First-principles data

We ran GGA-PBEsol on TiNiSi4 (space group R-3m) and found that its lowest ω_opt(Γ) (< 0 if imaginary) is 157.1 cm⁻¹, its basal-plane resistivity due to electron-phonon scattering at room temperature is 38.71 μΩ·cm, its phonon-limited resistivity along the c axis at room temperature is 21.78 μΩ·cm, its EPC constant λ is 0.276 and its electron mean free path λ (300 K) is 8.127 nm.
We ran r²SCAN on Al4N3P (space group Pmm2) and found that its lowest ω_opt(Γ) (< 0 if imaginary) is 178.4 cm⁻¹.